First-principles data

r2SCAN with spin–orbit coupling gives Tl₃NaRb₂Br₆ (C2/m) a spin splitting of the valence band of 0.00 meV, a linear-in-k valence-band spin-splitting parameter of 0.00 eV Å, a spin-orbit-induced spin splitting in the conduction band of 0.00 meV and a spin-splitting coefficient α for conduction electrons of 0.00 eV Å.
r2SCAN with spin–orbit coupling predicts that TaVIr2Ge2 (Pm) has a spin splitting of the valence band of 0.00 meV, a linear-in-k valence-band spin-splitting parameter of 0.08 eV Å and a spin-orbit-induced spin splitting in the conduction band of 0.00 meV.
r2SCAN with spin–orbit coupling gives NH₄CsCl₂ (I4₁/amd) a spin splitting of the valence band of 0.00 meV, a linear-in-k valence-band spin-splitting parameter of 0.00 eV Å, a spin-orbit-induced spin splitting in the conduction band of 0.00 meV and a spin-splitting coefficient α for conduction electrons of 0.00 eV Å.
r2SCAN with spin–orbit coupling gives MgBiCsI₆ (P312) a spin splitting of the valence band of 180 meV and a spin-orbit-induced spin splitting in the conduction band of 260 meV.